Calculated properties

Na$_{3}$LaO$_{3}$ (sodium lanthanum oxide) (Pm$\bar{3}$m, No. 221)
functional: DFT (r2SCAN)
dE_g/dT near 300 K (fixed lattice, r2SCAN phonons): -0.283 meV/K